First-principles data

Q: What does r²SCAN's bands fitted to HSE06's (with spin-orbit coupling) give for NaAgGa2O4 [P-3m1] (temperature: 900, bands: hse06, carriers: electrons, doping: 19)?
A: The Eg of the adopted band structure in HSE06 with spin-orbit interaction is 2.83 eV.

Task: estimate the r²SCAN+rVV10 result for Y3GaS6 [Cmc2_1].
Answer: r2SCAN phonon thermal conductivity in the a direction at 300 K from Boltzmann transport theory 4.44 W/mK, component of the lattice thermal conductivity tensor along b at 300 K (DFT-r2SCAN, BTE) 3.24 W/mK, lattice thermal conductivity κL in the c direction at 300 K from the phonon BTE with the r2SCAN functional 4.52 W/mK, Λ50 at 300 K (phonon BTE, r2SCAN) 61.0 nm, isotopically pure average lattice thermal conductivity at 300 K (r2SCAN, BTE) 4.08 W/mK and 4-phonon to total scattering rate ratio for heat-carrying modes (phonon BTE, r2SCAN, 300 K) 4.2 %

Task: estimate the Boltzmann equation in r²SCAN result for In2Ge2O7 [Fd-3m].
Answer: off-diagonal fraction κOD/κL at 300 K (BTE, r2SCAN) 34.21 %, highest-to-lowest directional ratio of lattice thermal conductivity κl at 300 K obtained by solving the BTE with r2SCAN force constants 1.00, smallest principal value of the lattice thermal conductivity tensor at 300 K from the Boltzmann transport equation with r²SCAN 2.66 W/mK, mean relative phonon linewidth at 300 K (BTE, r2SCAN) 5.81 % and isotropic average of the lattice thermal conductivity at 300 K at the r2SCAN level 2.66 W/mK

Task: estimate the r²SCAN+rVV10 result for CsYCdSe3 [Cmcm] (temperature: 600).
Answer: lattice thermal conductivity κL in the c direction at 600 K from the phonon BTE with the r2SCAN functional 0.74 W/mK

Q: What does DFT (r2SCAN) give for TbCdGa [P-62m]?
A: The E_f is -0.62 eV/atom.

Q: What does DFT (r2SCAN) give for Mn7F16 [R-3]?
A: The volume per atom is 13.5 Å³ per atom.

Q: What does Boltzmann equation in the hybrid HSE06+D3 give for ScInS3 [Cmc21]?
A: The max-to-min anisotropy ratio of the phonon thermal conductivity at 300 K from HSE06 BTE calculations is 5.11, the wave-like tunneling fraction of κL at 300 K from the Boltzmann transport equation with HSE06 is 2.28 %, the average phonon broadening relative to mode frequency at 300 K from the BTE with the HSE06 hybrid functional is 1.65 %, the smallest principal value of the lattice thermal conductivity tensor at 300 K (HSE06) is 1.70 W/mK and the orientationally averaged κph at T = 300 K from the BTE with HSE06 force constants is 5.54 W/mK.

Q: What does DFT (PBEsol) give for LaIrAs [I4_1md]?
A: The resistivity of a square wire of width 8 nm at 300 K is 145.4 μΩ cm.

Q: What does r²SCAN, with a whole hole give for YFO [R-3c]?
A: The O K-edge XANES first-peak cross section (full core hole) is 1.177 Mb, the full-core-hole first-peak position in O 1s XAS is 533.7 eV, the O K-edge energy at the first inflection point (full core hole) is 529.7 eV and the O K-edge XANES main peak position with a full core hole is 533.7 eV.

Q: What does r²SCAN+rVV10 give for C14 MoBe2 [P6_3/mmc]?
A: The plasma frequency ωp along a is 3.34 eV, the unscreened plasma frequency along b is 3.34 eV, the plasma frequency ωp along c is 4.48 eV and the maximum plasma frequency over all directions is 4.48 eV.

Task: estimate the ensemble Monte Carlo (on r²SCAN's valleys corrected by HSE06) result for Ga7AlP8 [F-43m] (remark: with couplings borrowed from higher states).
Answer: electron drift velocity reduction from E_peak to 2E_peak 12 %, peak electron drift velocity 0.97 10⁷ cm/s, electric field to reach 90% of the maximum electron drift velocity 67 kV/cm, Monte Carlo electron mobility along the field 300 cm2/V·s, average energy per electron in an electric field of 100 kV/cm 0.149 eV and electron v_avg from x = 0 to 50 nm under an applied field of 100 kV/cm 1.01 10⁷ cm/s

Task: estimate the hybrid DFT (HSE06) result for DyPaO4 [I4_1/amd] (remark: 4f levels left out).
Answer: calculated E_gap 4.46 eV

Task: estimate the r²SCAN+rVV10, from the optical spectrum result for InTe5 [Cm].
Answer: Drude plasma frequency 4.92 eV

Q: What does r²SCAN+rVV10 give for AgCu2SbS4 [I-42m]?
A: The Λ50 at 300 K (phonon BTE, r2SCAN) is 11.2 nm and the 4-phonon to total scattering rate ratio for heat-carrying modes (phonon BTE, r2SCAN, 300 K) is 35.4 %.

Q: What does r²SCAN+rVV10 give for NbNiP [Pnma]?
A: The bulk modulus is 240 GPa.

Q: What does DFT (r2SCAN) give for ordered HgSe0.8S0.2 [R3m]?
A: The magnetic moment is 0.00 μB per atom.

Q: What does derived from first-order quasi-harmonic phonons in HSE06 (with r²SCAN's k-mesh correction) give for columbite-type tin(IV) oxide?
A: The HSE06 mismatch in average coefficient of linear thermal expansion at 300 K against a target of 17 × 10⁻⁶/K is 13.15 10⁻⁶/K.

Q: What does r²SCAN+rVV10 give for wurtz-kesterite Li2ZnSnSe4?
A: The r2SCAN phonon thermal conductivity in the a direction at 300 K from Boltzmann transport theory is 5.28 W/mK, the component of the lattice thermal conductivity tensor along b at 300 K (DFT-r2SCAN, BTE) is 4.60 W/mK, the lattice thermal conductivity κL in the c direction at 300 K from the phonon BTE with the r2SCAN functional is 4.83 W/mK, the Λ50 at 300 K (phonon BTE, r2SCAN) is 92.5 nm, the isotopically pure average lattice thermal conductivity at 300 K (r2SCAN, BTE) is 4.86 W/mK and the 4-phonon to total scattering rate ratio for heat-carrying modes (phonon BTE, r2SCAN, 300 K) is 15.2 %.

Task: estimate the r²SCAN+rVV10 result for MgCd2Te3 [Imm2] (temperature: 300, grain: 20).
Answer: lattice thermal conductivity κL in the c direction at 300 K from the phonon BTE with the r2SCAN functional 4.17 W/mK

Task: estimate the hybrid DFT (HSE06) result for ZrGe7O16 [Immm].
Answer: calculated E_gap 3.82 eV

Task: estimate the hybrid DFT (HSE06) result for AgCdInS3 [C222_1].
Answer: calculated min. direct gap 1.64 eV, density 4.77 g/cm^3 and decomposition energy (negative if stable) 3 meV atom⁻¹

Q: What does DFT (r2SCAN) give for the (001) surface of Ho5CuS4 [I4/m]?
A: The WF is 2.91 eV.

Q: What does an optimally tuned hybrid (PBE-based) give for Rb2Cd(CO3)2 [R-3m]?
A: The optimally tuned αSR is 40.5 % and the spread of the Wannier function used for tuning is 2.84 Å².

Q: What does r²SCAN+rVV10 give for ordered Bi2Se1.5S1.5 [R3m]?
A: The Λ50 at 300 K (phonon BTE, r2SCAN) is 40.1 nm, the isotopically pure average lattice thermal conductivity at 300 K (r2SCAN, BTE) is 2.05 W/mK and the 4-phonon to total scattering rate ratio for heat-carrying modes (phonon BTE, r2SCAN, 300 K) is 7.3 %.

Task: estimate the DFT (r2SCAN) result for the Ca4Cu(001) surface [C2/m].
Answer: specific surface energy 0.45 J m⁻²

Task: estimate the DFT (r2SCAN) result for a (100) slab of BiNiO(AsO4) [P-1].
Answer: ionisation energy 5.41 eV

Task: estimate the DFT (PBEsol) result for the (201) surface of CaAuGa [Pnma].
Answer: specific surface energy 0.95 J m⁻²

Task: estimate the DFT (r2SCAN) result for Sc3GeN2 [P6_3/mmc].
Answer: r2SCAN square-wire resistivity ρ (w = 8 nm, T = 300 K, any SOC correction included) 40.7 μΩ cm, Drude relaxation time at 300 K (r2SCAN, with any spin-orbit correction) 11.1 fs, phonon-limited resistivity at 77 K from the Ziman formula (r2SCAN, including any spin-orbit correction) 6.84 μΩ cm, plasma frequency (r2SCAN, with any SOC correction) 3.64 eV, phonon-limited (1/ρ)(dρ/dT) at T = 300 K 0.356 % per K and resistivity anisotropy ρ_max/ρ_min (r2SCAN, with any spin-orbit correction) 9.51

Task: estimate the r²SCAN+rVV10 result for Mg2CdZnS4 [Pmn2_1].
Answer: bulk modulus 66 GPa

Task: estimate the Boltzmann equation in r²SCAN result for orthorhombic calcium hafnium oxide [Pnma].
Answer: off-diagonal fraction κOD/κL at 300 K (BTE, r2SCAN) 10.15 %, highest-to-lowest directional ratio of lattice thermal conductivity κl at 300 K obtained by solving the BTE with r2SCAN force constants 1.18, smallest principal value of the lattice thermal conductivity tensor at 300 K from the Boltzmann transport equation with r²SCAN 4.45 W/mK, mean relative phonon linewidth at 300 K (BTE, r2SCAN) 2.35 %, orientation-averaged phonon thermal conductivity at 300 K from r²SCAN Boltzmann transport calculations 4.91 W/mK and r2SCAN orientationally averaged lattice thermal conductivity κ_lat for 20 nm grains at 300 K 2.52 W/mK

Task: estimate the hybrid DFT (HSE06) result for BiWSbO6 [C2].
Answer: magnetic moment 0.00 μB per atom

Q: What does r²SCAN with independent particles and HSE06's gap, where absorption reaches 1 per μm give for YSc(BO3)2 [R-3]?
A: The E(α = 1 μm⁻¹) is 6.67 eV.